Calculated properties

formula & symmetry & functional & calculated Eg^dir [eV] \\
\hline
double perovskite Cl₆Cs₂LiLu & - & HSE06@PBE & 6.814 \\
Cl₄F₂GeRb₂ & No. 139 & DD-RSH-CAM & 7.183 \\